{"compound": "monoclinic YNbO4", "space_group": "#13", "system": "(001) facet, 7.9 Å thick film", "method": "PBEsol", "surface formation energy [J m-2]": 0.99}